Simulation summary

Q: What does r2SCAN give for Cd4 S1 Se2 Te1 in P-4m2?
A: The volume per atom is 29.5 A^3/atom.